Simulation summary

Ag6Zn4Al (Cmcm, #63)
functional: r²SCAN
ε2^inter(0.5 eV): 51
ε2^inter(0.75 eV): 24
ε2^inter(1 eV): 29
ε2^inter(1.25 eV): 27
ε2^inter(1.5 eV): 33
ε2^inter(2 eV): 15

CuZrSnS4 (Imma)
functional: r²SCAN
ε2^inter(3 eV): 6.7
ε2^inter(5 eV): 8.8

Zr4Ru3Cu (Pmmm, #47)
functional: r²SCAN
ε2^inter(0.5 eV): 38
ε2^inter(0.75 eV): 33
ε2^inter(1 eV): 32
ε2^inter(1.25 eV): 38
ε2^inter(1.5 eV): 32
ε2^inter(2 eV): 22

BaPt2 (P6/mmm, #191)
functional: r²SCAN
ε2^inter(3 eV): 15
ε2^inter(5 eV): 5.2

Sr2UNpN6 (C2/m, #12)
functional: r²SCAN
ε2^inter(0.5 eV): 8.8
ε2^inter(0.75 eV): 2.8
ε2^inter(1 eV): 0.65
ε2^inter(1.25 eV): 0.27
ε2^inter(1.5 eV): 1.9
ε2^inter(2 eV): 8.1

Ca2AgIn3 (Pmm2, #25)
functional: r²SCAN
ε2^inter(0.5 eV): 22
ε2^inter(0.75 eV): 20
ε2^inter(1 eV): 12
ε2^inter(1.25 eV): 14
ε2^inter(1.5 eV): 25
ε2^inter(2 eV): 19

Ba2PtZn3Sn4 (P-4m2, #115)
functional: r²SCAN
ε2^inter(0.5 eV): 76
ε2^inter(0.75 eV): 51
ε2^inter(1 eV): 33
ε2^inter(1.25 eV): 15
ε2^inter(1.5 eV): 12
ε2^inter(2 eV): 21

Hf3Pd2CuZn3 (P-62m, #189)
functional: r²SCAN
ε2^inter(3 eV): 13
ε2^inter(5 eV): 8.4

ScAg2Zn10 (Fmmm)
functional: r²SCAN
ε2^inter(3 eV): 19
ε2^inter(5 eV): 3.8

Mg2GaAl3 (R-3m)
functional: r²SCAN
ε2^inter(0.5 eV): 103
ε2^inter(0.75 eV): 74
ε2^inter(1 eV): 81
ε2^inter(1.25 eV): 56
ε2^inter(1.5 eV): 38
ε2^inter(2 eV): 30

La2IrPt3Sn4 (P-4m2, #115)
functional: r²SCAN
ε2^inter(0.5 eV): 67
ε2^inter(0.75 eV): 35
ε2^inter(1 eV): 25
ε2^inter(1.25 eV): 20
ε2^inter(1.5 eV): 17
ε2^inter(2 eV): 15

Nb5Mo4 (I4/mmm, #139)
functional: r²SCAN
ε2^inter(0.5 eV): 70
ε2^inter(0.75 eV): 58
ε2^inter(1 eV): 43
ε2^inter(1.25 eV): 31
ε2^inter(1.5 eV): 27
ε2^inter(2 eV): 25

Sr3Cu4Ag2 (C2/m)
functional: r²SCAN
ε2^inter(0.5 eV): 41
ε2^inter(0.75 eV): 22
ε2^inter(1 eV): 9.7
ε2^inter(1.25 eV): 15
ε2^inter(1.5 eV): 15
ε2^inter(2 eV): 11

LaSc2Pd3 (P4/mmm)
functional: r²SCAN
ε2^inter(0.5 eV): 44
ε2^inter(0.75 eV): 29
ε2^inter(1 eV): 27
ε2^inter(1.25 eV): 24
ε2^inter(1.5 eV): 19
ε2^inter(2 eV): 11

Ba2CuGa (P21/m, #11)
functional: r²SCAN
ε2^inter(3 eV): 8.7
ε2^inter(5 eV): 3.2

NbV2W3Mo6 (Cmmm, #65)
functional: r²SCAN
ε2^inter(3 eV): 22
ε2^inter(5 eV): 20

La2RhAl3 (R-3m, #166)
functional: r²SCAN
ε2^inter(3 eV): 14
ε2^inter(5 eV): 7.7

PdPt4Zn2 (R-3m)
functional: r²SCAN
ε2^inter(0.5 eV): 55
ε2^inter(0.75 eV): 45
ε2^inter(1 eV): 49
ε2^inter(1.25 eV): 32
ε2^inter(1.5 eV): 25
ε2^inter(2 eV): 18

Sc4BiSbSe2 (P2/m, #10)
functional: r²SCAN
ε2^inter(3 eV): 11
ε2^inter(5 eV): 8.0

TiTa3Mn4 (P4/mmm)
functional: r²SCAN
ε2^inter(0.5 eV): 20
ε2^inter(0.75 eV): 12
ε2^inter(1 eV): 13
ε2^inter(1.25 eV): 14
ε2^inter(1.5 eV): 22
ε2^inter(2 eV): 32

SrLa2YS4 (P2/m, #10)
functional: r²SCAN
ε2^inter(3 eV): 0.96
ε2^inter(5 eV): 4.2

Mg2Co5SiB2 (P4/mbm, #127)
functional: r²SCAN
ε2^inter(3 eV): 10
ε2^inter(5 eV): 7.5

Ti2N2S (P63/mmc, #194)
functional: r²SCAN
ε2^inter(0.5 eV): 0.00
ε2^inter(0.75 eV): 0.02
ε2^inter(1 eV): 0.31
ε2^inter(1.25 eV): 1.8
ε2^inter(1.5 eV): 2.6
ε2^inter(2 eV): 8.0

TaCrSi4 (C2/m, #12)
functional: r²SCAN
ε2^inter(3 eV): 18
ε2^inter(5 eV): 27